Calculations on Sn substituting for Al in AgAlSe$_{2}$ (No. 115) (1 out of 8) with DD-r2SCANH yield a computed gap between the highest occupied and lowest unoccupied levels of 0.764 eV, a total spin magnetic moment of the cell of 1 Bohr magnetons and a maximum spin magnetic moment on a single atom of 0.156 Bohr magnetons.